Computed values

tetragonal BeZnS2 in I-42d was studied in MS0 (remark: doubtful: it includes the strain energy of another functional's geometry), where its formation energy equals -1.02 eV/atom.